Simulation summary

Within r2SCAN, an O dangling bond (backed by one Si) with F in place of the O near the interface of SiO2 on Si(001) (model 2) (3.8 Å into the amorphous SiO2 from interface 2) (remark: one site in one model; its depth differs with its charge; not checked against measurements) is found to have a passivation reaction energy (negative if exothermic) exchanging atoms with F$_{2}$ molecules and O$_{2}$ molecules at a Fermi level at mid-gap of Si of -2.78 eV.
Within r2SCAN, a Sn–Zn defect pair ($\mathrm{Sn_{In}}$–$\mathrm{Zn_{Ga}}$) in InGaZnO$_{4}$ (IGZO) (space group No. 10) (ordered cation arrangement, at the In site with 6 O nearest neighbours, mean distance 2.19 Å, net magnetization 1 μB in charge state +1 and 0 μB in charge state 0) (remark: one charge would lose its carrier to a band; such values missed their lab check) is found to have a ħω_eff, charge state q = +1, along the +1/0 configuration coordinate of 27 meV, a relaxation energy in charge state 0, from the equilibrium geometry of charge state +1 of 0.38 eV, a Huang–Rhys factor in charge state 0, starting from the geometry of charge state +1 of 7.2, a ħω_eff, charge state q = 0, along the +1/0 configuration coordinate of 33 meV and a free-to-bound emission linewidth at 0 K (electron capture in charge state +1) of 0.36 eV.